First-principles data

According to transition-state theory on optB88-vdW//r2SCAN+rVV10, the reaction O-H* + Hf(OiPr)4 → O-Hf(OiPr)3* + iPrOH (Hf(OiPr)4 = tetraisopropoxohafnium) on SiOCH model surface of methylated a-SiO2 (2.8 Si-CH3/nm², 1.4 OH/nm²) (10 Pa gas pressure, 1.45 nm² cell) (remark: r2SCAN+rVV10 missed its lab check on sticking probabilities; one patch of a glass that a learned potential made; the slab may have a lower form) has a log10 of the net turnover frequency in s⁻¹ at 150 °C, neglecting competing reactions of 4.1, a log10 of the net turnover frequency in s⁻¹ at 250 °C, neglecting competing reactions of 4.1, a log10 of the net turnover frequency in s⁻¹ at 350 °C, neglecting competing reactions of 4.0 and a log10 of the net turnover frequency in s⁻¹ at 450 °C, neglecting competing reactions of 4.0.